Calculated properties

| compound | space group | system | method | remark | result |
|---|---|---|---|---|---|
| HgMg3Se2Te2 | R3m | - | PBEsol | - | harmonic mean of the directional hole effective masses 0.196 mₑ |
| PbSi<sub>3</sub> | #59 | at the lattice parameters of SnSi<sub>3</sub> | HSE06 | doubtful | calculated electronic band gap 0.31 eV |
| calcium tin nitride CaSnN2 | P4/nmm | - | AM05 | - | harmonic mean of the directional hole effective masses 0.590 mₑ |
| CHF<sub>3</sub> | #173 | under 3 GPa pressure | HSE06+D3 | - | a 4.916 Å; c lattice constant 4.793 Å; mass density 2.318 g/cc; mean nearest-neighbour distance 1.237 Å; mean first-shell distance ⟨R⟩ for the F site 1.340 Å |
| CuNCO | #8 | uniaxial ε_[010] = +3.6%, ε<sub>⊥</sub> = 0 | WC | - | effective mass of electrons 1.59 mₑ |
| Pd<sub>5</sub>Fe | #123 | - | PBEsol | - | atomic volume 14.1 Å³/atom |
| InMnAgTe<sub>3</sub> | #8 | parallel spin alignment | LDA | - | magnetization M 0.80 μ_B/atom |
| TlKC<sub>2</sub>O<sub>6</sub> | #148 | - | MACE-MPA-0+D3(BJ) (machine-learned potential) | without LO-TO splitting | maximum zone-center phonon frequency (no LO-TO splitting) 1321 cm^-1 |
| Mo<sub>4</sub>ZrHfO<sub>16</sub> | #12 | ε_[100] = +3%, uniaxial | DD-r2SCANH | - | calculated smallest direct gap 5.480 eV |
| boron monoselenide (BSe) | #194 | - | HSE06 | doubtful: it includes the strain energy of another functional's geometry | ΔE (vs. R3m phase) 1343 meV per atom |
| YWP3 | Cmcm | - | SevenNet-l3i5 (machine-learned potential) | doubtful: it relaxed to a cell whose proportions differ from the given one's by over 8% | E<sub>f</sub> -0.46 eV atom⁻¹ |
| IrB | Cmcm | +3% biaxial strain in the (010) plane | HSE06 | - | calculated electronic band gap 0.00 eV |